Calculated properties

crystal; symmetry; system; functional; remark; E_form [eV per atom]; measured
D03 TaW3; -; -; PET-OMat-S (machine-learned potential); -; -0.08; -
monoclinic As4Nb3P4Ta; Cm, #8; -; PBE; -; -0.61; -
LaSc3; Pm-3m; -; PBEsol; -; 0.09; -
hexagonal BaBiLi; P-62m, #189; -; PBE; -; -0.81; -
CsCl-type BeNi; -; -; vdW-DF-cx; doubtful: it includes the strain energy of another functional's geometry; -0.52; -
TiS2; P-3m1; sheet, 1 layer; PBE+D3(BJ); -; -1.30; -
zinc-blende CdTe; F-43m; -; PET-OMAD-S+D3(BJ) (machine-learned potential); -; -0.27; formation enthalpy -92.5 kJ/mol, or -0.479 eV/atom (single crystal, 298 K)
orthorhombic CaCuPt4; Cmmm, #65; -; PBEsol; -; -0.45; -
beta-gallium oxide; C2/m, #12; -; PBE+D3(BJ); doubtful: it includes the strain energy of another functional's geometry; -1.88; formation enthalpy -1089 kJ/mol (298.15 K)
triclinic HfO8Ti2Zr; P-1, #2; -; MACE-MPA-0 (machine-learned potential); -; -3.36; -
monoclinic HfSi2Ti; P21/m, #11; -; PBEsol; -; -0.86; -
Sc4AlInN6; C2/m; -; PET-OMat-S (machine-learned potential); -; -1.41; -
cubic Co4ScSm; F-43m, #216; -; PBEsol; doubtful; -0.20; -
cubic Au3W; Fm-3m, #225; -; AM05; -; 0.54; -
tetragonal ClCs2F5Pt; I4mm, #107; -; r2SCAN; -; -2.24; -
monoclinic Ni6Pt; C2/m, #12; -; PBEsol; doubtful: it includes the strain energy of another functional's geometry; 0.00; -